Crystal	Case	Method	Remark	Result
Al2O3-covered 4H-SiC(0001)	O atom (bonded to 1 Si at 1.67 Å and 1 Al at 1.77 Å with an angle of 127°; 2.3 Å from the defect's centre; 0.9 Å into the amorphous Al2O3 from the interface at the Si face (0001) of 4H-SiC) at an O vacancy (charge +2; 2.9 Å into the amorphous Al2O3 from the interface at the Si face (0001) of 4H-SiC) in a stack	r2SCAN ΔSCF on HSE06 geometries	atoms' shifts narrowly missed their lab check; one small model of the interface; includes a wider rearrangement of the stack; atoms move off their sites	O 1s BE shift vs. the same atom without the defect -0.35 eV
amorphous In-Zn oxide (In:Zn = 2:1)	O atom (neighbours In at 2.07 Å (which has 5 O), In at 2.21 Å (5 O), In at 2.26 Å (6 O), In at 2.28 Å (6 O); 2.63 Å from the defect) at interstitial H (charge -1; as H on metal; nearest metals In at 1.8 Å, In at 1.9 Å, Zn at 2.9 Å, In at 3.0 Å and In at 3.2 Å)	HSE06 ΔSCF on r2SCAN geometries	not checked against measurements; a learned potential made the glass; usually not the lowest form at this charge; without the cell's charged background, about 0.2 eV higher per unit of positive charge	O 1s core-level binding energy shift relative to the O average in the defect-free film -0.16 eV